r²SCAN+rVV10 run on amorphous SiCN:H with a hydrogen content of 39 at.% (simulation cell Si₃₆N₂₂C₂₈H₅₄), one CO2 molecule, static geometry at the minimum-energy site of one simulation cell, centre 2.84 Å from the closest atom of the guest-free glass, closest contact O···H = 2.66 Å (remark: the glass is a bond-switching model; for the intact gas, which may also react with the glass) finished: Bader charge of the molecule = -0.03 e, longest bond length in the molecule = 1.170 Å, largest displacement of an atom of the glass = 0.08 Å, strain energy of the glass = 0.00 eV
transition-state theory on optB88-vdW//r²SCAN+rVV10 run on bare Co(0001), reaction [C2H3O2]* + MoCl5 → Cl* + [C2H3O2]MoCl4* at a full inhibitor layer of acetic acid (bound by AcOH → C2H3O2* + ½ H2; 6.8 per nm²), less one molecule per cell,, 1.47 nm² cell, gas at 10 Pa (remark: not checked against measurements; from a constrained structure, not a true saddle; the adsorbed precursor is ionized, so this holds only at about one per cell; the product can fall back, so it assumes a further step that takes 1 s; the rate leaves out the wait in a deeper state, so may be far too fast; the top may be a constrained point on the way into the layer; with estimated vibrations) finished: log10 of the net rate per site in s⁻¹, ignoring competing reactions (250 °C) = 4.0, log10 of the net rate per site in s⁻¹, ignoring competing reactions (400 °C) = 2.3, log10 of the net rate per site in s⁻¹, ignoring competing reactions (550 °C) = -0.6
transition-state theory with Eckart tunneling on ωB97M-V//ωB97X-D3(BJ) run on gas-phase oxidative addition Rh(hfac)(CO) + NH3 → RhH(hfac)(NH2)(CO), hfac: hexafluoroacetylacetonate (remark: this method missed its lab check on rates; may be far slower at low pressure; the pair may be trapped as a complex) finished: log10 of the rate constant in cm³ molecule⁻¹ s⁻¹ (100 °C, high-pressure limit) = -14.6, log10 of the rate constant in cm³ molecule⁻¹ s⁻¹ (200 °C, high-pressure limit) = -14.5, log10 of the rate constant in cm³ molecule⁻¹ s⁻¹ (300 °C, high-pressure limit) = -14.4, log10 of the rate constant in cm³ molecule⁻¹ s⁻¹ (400 °C, high-pressure limit) = -14.3
DFT (PBEsol) run on perovskite SrTiO3, (001) film at +0.5% biaxial strain, space group Ima2, pseudocubic axes a ≤ b (remark: not checked against measurements; the cell is polar, so this may be a frozen ferroelectric's response; its symmetry isn't settled; omits the quantum motion that keeps real SrTiO3 non-polar) finished: ionic polarization from formal charges = 15.5 μC/cm²
r²SCAN+rVV10 run on NaTaO₃ perovskite, biaxially strained (001) film, ε = 0%, Pnma structure (remark: not checked against measurements) finished: effective coordination number of Ta = 6, largest displacement of Ta from its ideal site = 0.00 Å, largest displacement of O from its ideal site = 0.43 Å
r²SCAN with HSE06 band edges run on rhombohedral BTO in R3m, No. 160, interstitial Cr atom (Crᵢ), under the most favourable growth conditions for the dopant, Δμ_Cr = 0 eV relative to the elemental phase (remark: a lower state may be missing; an unsure finite-size correction; not checked against measurements) finished: formation energy with Fermi level at valence band top (charge +6) = -6.92 eV, formation energy with Fermi level at valence band top (charge +5) = -6.50 eV
rev-vdW-DF2 run on reaction CO* → C* + O* on Al-terminated θ-CuAl2(001) precovered with 10.9 O per nm², supercell area of 1.46 nm² (remark: not checked against measurements; the surface itself rearranges; the layer rearranges into a higher form than its reference, and a lower one may exist; an adsorbed state may be short-lived; the layer has a lower arrangement that the search missed; may include a further rebuilding of the surface) finished: reaction energy (each species adsorbed separately) = -2.68 eV
a collision-limit estimate on ωB97M(2)//PBE0-D3(BJ) run on gas-phase reaction MoCl5(NH2) → MoCl5 + NH2 (remark: not checked against measurements) finished: log10 of an upper bound on the high-pressure rate constant in s⁻¹ (200 °C) = 0.4, log10 of an upper bound on the high-pressure rate constant in s⁻¹ (300 °C) = 3.5, log10 of an upper bound on the high-pressure rate constant in s⁻¹ (400 °C) = 5.7
DFT (PBEsol) run on Mo3Si in Pm-3n, randomly placed Mo vacancies, 6.2 per 100 lattice sites, or 8% of the Mo sites finished: shortest distance from Si to the nearest Si = 3.99 Å, shortest distance from Si to the nearest Mo = 2.54 Å, shortest distance from Mo to the nearest Mo = 2.34 Å
unimolecular rate theory on r²SCAN-D4//PBE0-D3(BJ) run on gaseous IrF5, partial pressure 10 Pa in 100 Pa of N₂ (remark: the same calculation in ωB97M-V missed its lab check on main-group rates) finished: log10 of an upper bound on the total one-step unimolecular decomposition rate in s⁻¹ (100 °C) = -11.8, log10 of an upper bound on the total one-step unimolecular decomposition rate in s⁻¹ (200 °C) = -6.1, log10 of an upper bound on the total one-step unimolecular decomposition rate in s⁻¹ (300 °C) = -2.6, log10 of an upper bound on the total one-step unimolecular decomposition rate in s⁻¹ (400 °C) = -0.4, temperature at which an upper bound on the total one-step unimolecular decomposition rate reaches 0.01 s⁻¹ = 325 °C
r²SCAN + Boltzmann transport with electron-phonon scattering run on CsCl-type CuY (remark: this method missed its lab check on Hall coefficients for a constant mean free path; the phonons aren't converged) finished: ordinary weak-field Hall coefficient at 295 K (negative if electron-like) = 1.45 ×10⁻¹⁰ m³/C, phonon-limited Hall mobility at 295 K = 7.8 cm²/(V s)
HSE06 hybrid DFT run on a-ZrO₂/a-SiO₂ stack, O atom (bonded to 3 Zr at 2.08 to 2.11 Å; 4.3 Å into the amorphous ZrO2 from the interface) in a stack (remark: one small model of the interface) finished: intrinsic-atomic-orbital (IAO) charge of O (ground state) = -0.79 e